DFT results

formula	symmetry	case	method	result
KC3H3O4N2·H2O	Pnnm	-	r2SCAN	net moment 0.00 μB per atom
monoclinic LiNi16Ge15	Pm, #6	-	r2SCAN	bulk modulus 141 GPa
trigonal MoHg6P13Te	P-3, #147	-	r2SCAN+rVV10	energy of formation 0.14 eV per atom
Zn19Hf20N40	Cm	interstitial H	r2SCAN	binding energy of one added H atom 2.28 eV; volume that one added H atom takes up 0.5 Å³; change of the cell's net moment with one H atom added 0.00 μB
Cs16W7O29	P1	-	r2SCAN	density 4.91 g/cm³
monoclinic Y4MgW2O12	C2/m, #12	-	r2SCAN	net moment 0.00 μB per atom
rhombohedral NaSr3Be3(BO3)3F4	R3m, #160	(10-11) facet	r2SCAN	surface energy 0.76 J/m²
Ac3B3N	P-1	-	r2SCAN	density 8.12 g/cm³; cohesive energy 5.42 eV/atom
orthorhombic Ba29MoO32	Cmmm, #65	(001) facet, on: anion	r2SCAN	adsorption energy of H on an anion -0.27 eV
Mg12C15H16I8Br16	P1	-	r2SCAN	density 3.44 g/cm³; energy above competing phases 34 meV/atom; cohesive energy 3.91 eV/atom
trigonal Cu5Pb2Sn4	P-3m1, #164	(0001) facet	r2SCAN+rVV10	work function 4.07 eV
monoclinic Zr8Pb5C6	P2/m, #10	-	r2SCAN	volume 19.2 Å³ per atom